Simulation summary

PBEsol + Boltzmann transport with electron-phonon scattering gives Hf2Cd [I4/mmm, tetragonal] (remark: the same calculation in r2SCAN missed its lab check on Hall coefficients for a constant mean free path) an ordinary weak-field Hall coefficient at 295 K (negative if electron-like) (field along a) of 15.8 ×10⁻¹⁰ m³/C, an ordinary weak-field Hall coefficient at 295 K (negative if electron-like) (field along c) of 1.71 ×10⁻¹⁰ m³/C, an ordinary weak-field Hall coefficient at 295 K (negative if electron-like) (averaged over directions) of 11.1 ×10⁻¹⁰ m³/C and a phonon-limited Hall mobility at 295 K (from the means over directions) of 34 cm²/(V s).
PBEsol + Boltzmann transport with a constant mean free path predicts that Zr5Pd9P7 [Amm2, orthorhombic] (r2SCAN-relaxed structure, a < c < b) (remark: the same calculation in r2SCAN missed its lab check; a component's sign depends on the scattering that is assumed) has an ordinary weak-field Hall coefficient at 295 K (negative if electron-like) (field along a) of 6.20 ×10⁻¹⁰ m³/C, an ordinary weak-field Hall coefficient at 295 K (negative if electron-like) (field along b) of -3.59 ×10⁻¹⁰ m³/C, an ordinary weak-field Hall coefficient at 295 K (negative if electron-like) (field along c) of 36.4 ×10⁻¹⁰ m³/C and an ordinary weak-field Hall coefficient at 295 K (negative if electron-like) (averaged over directions) of 13.0 ×10⁻¹⁰ m³/C.
PBEsol + Boltzmann transport with a constant mean free path gives CoPdP [P4/nmm, tetragonal] (r2SCAN-relaxed structure) (remark: the same calculation in r2SCAN missed its lab check; the mean Hall coefficient's sign depends on the scattering that is assumed) an ordinary weak-field Hall coefficient at 295 K (negative if electron-like) (field along a) of -14.2 ×10⁻¹⁰ m³/C, an ordinary weak-field Hall coefficient at 295 K (negative if electron-like) (field along c) of -12.8 ×10⁻¹⁰ m³/C and an ordinary weak-field Hall coefficient at 295 K (negative if electron-like) (averaged over directions) of -13.7 ×10⁻¹⁰ m³/C.
HSE06 + Boltzmann transport with a constant mean free path gives BaCu8P4 [I4/m, tetragonal] (r2SCAN-relaxed structure) (remark: the same calculation in r2SCAN missed its lab check; so anisotropic that a polycrystal's value can lie far from the mean) an ordinary weak-field Hall coefficient at 295 K (negative if electron-like) (field along a) of 4.08 ×10⁻¹⁰ m³/C, an ordinary weak-field Hall coefficient at 295 K (negative if electron-like) (field along c) of 4.87 ×10⁻¹⁰ m³/C and an ordinary weak-field Hall coefficient at 295 K (negative if electron-like) (averaged over directions) of 4.34 ×10⁻¹⁰ m³/C.
HSE06 + Boltzmann transport with a constant mean free path gives YCo2Si2 [I4/mmm, tetragonal] (r2SCAN-relaxed structure) (remark: the same calculation in r2SCAN missed its lab check; a component's sign depends on the scattering that is assumed) an ordinary weak-field Hall coefficient at 295 K (negative if electron-like) (field along a) of 3.59 ×10⁻¹⁰ m³/C, an ordinary weak-field Hall coefficient at 295 K (negative if electron-like) (field along c) of 0.741 ×10⁻¹⁰ m³/C and an ordinary weak-field Hall coefficient at 295 K (negative if electron-like) (averaged over directions) of 2.64 ×10⁻¹⁰ m³/C.
HSE06 + Boltzmann transport with a constant relaxation time gives YRh5 [P6/mmm] (r2SCAN structure) (remark: the same calculation in r2SCAN missed its lab check on Hall coefficients for a constant mean free path) an ordinary weak-field Hall coefficient at 295 K (negative if electron-like) (field along a) of -0.415 ×10⁻¹⁰ m³/C, an ordinary weak-field Hall coefficient at 295 K (negative if electron-like) (field along c) of 0.476 ×10⁻¹⁰ m³/C and an ordinary weak-field Hall coefficient at 295 K (negative if electron-like) (averaged over directions) of -0.118 ×10⁻¹⁰ m³/C.
r2SCAN + Boltzmann transport with a constant mean free path predicts that LaPtAl [Pnma, orthorhombic] (geometry optimized at the r²SCAN level, axis convention b < a < c) (remark: this method missed its lab check; the mean Hall coefficient's sign depends on the scattering that is assumed; the bands' parts of the mean Hall coefficient nearly cancel, so unequal scattering could change even its sign) has an ordinary weak-field Hall coefficient at 295 K (negative if electron-like) (field along a) of -0.910 ×10⁻¹⁰ m³/C, an ordinary weak-field Hall coefficient at 295 K (negative if electron-like) (field along b) of -13.6 ×10⁻¹⁰ m³/C, an ordinary weak-field Hall coefficient at 295 K (negative if electron-like) (field along c) of -1.96 ×10⁻¹⁰ m³/C and an ordinary weak-field Hall coefficient at 295 K (negative if electron-like) (averaged over directions) of -5.50 ×10⁻¹⁰ m³/C.
LAK + Boltzmann transport with a constant relaxation time gives La2NiGa10 [I4/mmm] (r2SCAN structure) (remark: the same calculation in r2SCAN missed its lab check on Hall coefficients for a constant mean free path; a component's sign depends on the scattering that is assumed; so anisotropic that a polycrystal's value can lie far from the mean) an ordinary weak-field Hall coefficient at 295 K (negative if electron-like) (field along a) of 19.2 ×10⁻¹⁰ m³/C, an ordinary weak-field Hall coefficient at 295 K (negative if electron-like) (field along c) of 6.09 ×10⁻¹⁰ m³/C and an ordinary weak-field Hall coefficient at 295 K (negative if electron-like) (averaged over directions) of 14.8 ×10⁻¹⁰ m³/C.